First-principles data

| compound | space group | functional | result |
|---|---|---|---|
| MoGaO4 | I41md | PET-OMat-S (machine-learned potential) | isotropic shear modulus μ (Hill approximation) 90.79 GPa; VRH-averaged elastic modulus E 236.2 GPa; elastic modulus C11 371.7 GPa; elastic modulus C12 51.67 GPa; elastic modulus C13 146.6 GPa; elastic modulus C33 356.8 GPa |
| CdCr4MnSe8 | F-43m, No. 216 | DFT-HSE06 | calculated E_gap 1.18 eV |